Within r2SCAN+rVV10//rev-vdW-DF2, SiH3 on the N(CH3)2-modified TaSi2(10-12) slab (silicon termination, initial N(CH3)2 surface density 3.9 per nm²) (periodic surface cell of 1.53 square nanometres) (remark: the same calculation in rev-vdW-DF2 missed its lab check on clean surfaces; the surface itself rearranges; the layer rearranges into a higher form than its reference, and a lower one may exist) is found to have a formation energy relative to SiH4(g) and H2(g) of -0.48 eV and a shift in adsorption energy vs. the clean surface (positive if weaker) of 0.49 eV.
Within DD-r2SCAN, Ti on Hf's site next to interstitial Li in monoclinic HfO2 (P21/c) (in its lowest form at each charge) (remark: not checked against measurements) is found to have a V_rel (q = +1, EF = VBM) of -2.2 Å^3, a relaxation volume in charge state +1 with the Fermi level at the conduction band minimum of -0.9 Å^3, a gradient of formation energy against tensile biaxial strain, (001) plane, charge +1, p-type limit (EF at VBM) of 99 meV/% and a rate of change of formation energy with axial tensile strain, stress applied along [100] only, charge +1, electron chemical potential at the valence band maximum of 37 meV/%.
Within RPBE ΔSCF on r2SCAN+rVV10 geometries, a C atom (bonded to 3 H and N; C-N 1.48 Å; one of 2 alike) of intact adsorbed AlH3(NMe3) on (111) surface of iridium with 25% of its fcc hollows occupied by oxygen in a 2×2 superstructure (surface coverage 0.98 nm⁻²) (remark: not checked against measurements; at best metastable, as a reacted form is lower) is found to have a core-level C 1s binding-energy shift (relative to C bonded to 3 H and N in gaseous AlH3(NMe3), after adding the adsorbate-free surface's work function) of -1.61 eV.
cerium-doped Hf0.5Zr0.5O2 in the polar Pca2_1 phase, Ce on 12.5% of cation sites ((001) film, 0% biaxial strain, Hf14Zr14Ce4O64 SQS cell, homogeneous polarization switching via the tetragonal phase) was studied in r2SCAN+rVV10, where its mean displacement of the anion sublattice relative to the cation sublattice equals 0.534 Å and its effective charge per anion over the polarisation reversal path equals -1.94 e.
Within DD-PBE0 on HSE06 geometries, N replacing O complexed with N replacing O (N_O–N_O) in A-type La2O3 (charge +1, spin 1/2, on the O site with 6 La at a mean 2.73 Å and the O site with 4 La at a mean 2.39 Å, about Cs symmetry, nucleus: O with 4 La at 2.35 to 2.43 Å, 4.96 Å from the atom with the most spin) (remark: this charge is never the stable one) is found to have an a_iso(¹⁷O) of -2.83 MHz, an anisotropic ¹⁷O hyperfine coupling constant b (A∥ = a + 2b) of -0.76 MHz, a ¹⁷O quadrupole coupling constant of -0.56 MHz and a ∫(ρ↑ − ρ↓) dV over the atom's Voronoi cell of 0.004 electrons.
An O atom (bonded to 2 Ga and 1 Zn; 4.00 Å from the defect) at an O vacancy holding two H (charge +2; as one H on metal and a hydroxyl; the missing O was bonded to 2 Ga and 1 Zn; nearest metals Ga at 1.8 Å, Zn at 2.2 Å, Ga at 2.9 Å, Zn at 3.1 Å and Ga at 3.2 Å) in amorphous GaZnO_x (Ga/Zn = 1/1) was studied in r²SCAN (remark: such values missed their lab check; a learned potential made the glass), where its electric quadrupole coupling constant C_Q of the O-17 nucleus equals 4.65 MHz and its electric field gradient asymmetry parameter equals 0.86.
Within rev-vdW-DF2//r2SCAN+rVV10, the reaction Si2Cl6 → SiCl3* + SiCl3* (dissociative adsorption; SiCl3 = trichlorosilyl) on pristine MgO(100) surface (1.41 nm² simulation cell) (remark: not checked against measurements) is found to have a reaction energy ΔE, separated reactants → product of -1.19 eV.
Within r²SCAN, heavily Re-doped In2O3 (Ia-3) with 3.12% substitution on the In sublattice (9.5×10²⁰ cm⁻³) (periodic supercell, dopant charge state q = 0, site next to 6 O, undoped r2SCAN cell parameters, site point group -3, SOC not included) (remark: the same calculation in HSE06 missed its lab check) is found to have an EF − EV of 2.895 eV, an energy upshift ΔE of the fundamental absorption edge of 1.252 eV, an electron optical effective mass of 0.407 m_0 and a bare plasma energy of 1.80 eV.